Within DD-PBE0 on HSE06 geometries, a nitrogen-on-phosphorus substitution paired with hydrogen at an interstitial site in gallium phosphide (GaP) (charge 0, spin 1/2, about C3v symmetry, nucleus: P with 4 Ga at 2.36 Å, 9.97 Å from the atom with the most spin, mean of 3 alike) (remark: the isotropic part lacks core polarization) is found to have an isotropic ³¹P hyperfine coupling a of 6.51 MHz and an axial ³¹P hyperfine coupling b (A∥ = a + 2b) of 0.17 MHz.